Crystal & Symmetry & System & Theory & Seebeck coefficient without doping at 300 K [μV/K] \\
\hline
SrSnSb2 & I-42d & temperature: 300, bands: hse06 & Boltzmann transport at a constant relaxation time (r2SCAN's bands fitted to HSE06's, with spin-orbit coupling) & 131 \\
SrSnBi2 & I-42d & temperature: 300, bands: hse06 & Boltzmann transport at a constant relaxation time (r2SCAN's bands fitted to HSE06's, with spin-orbit coupling) & -3 \\
La5Ge3N & P63/mcm & temperature: 300, bands: hse06 & Boltzmann transport at a constant relaxation time (r2SCAN's bands fitted to HSE06's, with spin-orbit coupling) & -15 \\